Computed values

Crystal; Space group; Case; Method; Average electron effective mass [m₀]
LiCaAlF6; P-31c; -; DFT-LDA; 0.58
La4Y2O9; C2/m; -0.75% biaxial strain in the (001) plane; GGA-PBEsol; 1.20
Al4SeS3; #156; -; DFT-LDA; 0.49
NbAlO4; #60; (001)-plane biaxial strain: +1.2%; r²SCAN; 1.09